- GaAlAsSb in P3m1, +0.8% biaxial strain in the (0001) plane: LDA energy relative to the unstrained cell 1.484 meV/atom, mean in-plane stress, positive in tension 1.170 GPa
- GaAlSb2 in Pm, +1.6% uniaxial strain along [010], other dimensions held: CHGNet 0.3.0 (machine-learned potential) energy relative to the unstrained cell 1.094 meV/atom, uniaxial stress, positive in tension 0.681 GPa
- MgCd3O4 (magnesium cadmium oxide) in P3m1, under uniaxial strain of -0.5% in the [0001] direction: LDA energy relative to the unstrained cell 0.086 meV/atom, uniaxial stress, positive in tension -0.358 GPa
- Sr7CaTi8O24 (strontium calcium titanium oxide) in Pm-3m, (111) plane strained biaxially by -0.5%: PET-OMat-S (machine-learned potential) energy relative to the unstrained cell 0.652 meV/atom, mean in-plane stress, positive in tension -1.740 GPa